First-principles data

Calculations on the Ra<sub>2</sub>TeF<sub>2</sub> (1 0 0) surface (I4/mmm) (6.6 Å film) with DFT (r2SCAN) yield a work function of 2.78 eV.